{"formula": "amorphous SiO2 with 4.1 F per nm²", "case": "etch step (*O)3SiF + ClF3(g) → (*O)2SiF2 + *OClF2 (ClF3 breaking the Si-O back bond), at the Si that starts bonded to F at 1.56, O at 1.61, O at 1.62 and O at 1.64 Å, whose 1.64 Å bond breaks, 1.45 nm² cell", "xc": "r²SCAN+rVV10", "remark": "not checked against measurements; one patch of a glass that a learned potential made; one site of one small amorphous model; the surface is metastable, as it has a lower form", "pre-reaction adsorption energy (negative = favorable) [eV]": -0.54, "energy of reaction (infinitely separated reactants to product) [eV]": -1.30, "energy change on forming the product from the separated reactants at the most favourable site identified [eV]": -1.97}